Simulation summary

[r²SCAN+rVV10] MFM capacitor at 0 V (ferroelectric: Pca21 Hf₀.₅Zr₀.₅O₂ (111), both electrodes: Pt (111)), 10 cation planes thick, ordered alloy, fcc Pt strained to fit the film, abrupt single-domain model, polarization counted from cubic fluorite, planes counted from the interface that the polarization points away from (remark: not checked against measurements; an electrode reconstructed): PDOS of cation plane 7 at the Fermi level = 5.6e-06 per eV per cation, PDOS of cation plane 8 at the Fermi level = 0.00012 per eV per cation, PDOS of cation plane 9 at the Fermi level = 0.0023 per eV per cation, PDOS of cation plane 10 at the Fermi level = 0.038 per eV per cation